- Mn₂Se₃ [R-3m]: r2SCAN+rVV10 formation enthalpy -0.75 eV per atom
- BiCsGeS₄ [P2₁/c]: r2SCAN+rVV10 C46 0.0 GPa
- OsLi₂RbCl₈ [P-1]: r2SCAN+rVV10 energy above the convex hull 82 meV/atom, cohesive energy 3.34 eV per atom, mass density 3.25 g/cc, spin-orbit-corrected formation energy per atom -1.408 eV per atom
- ScAgPo2 [P-3m1]: r2SCAN+rVV10 calculated lowest direct bandgap 0.87 eV, calculated Eg^SOC 0.00 eV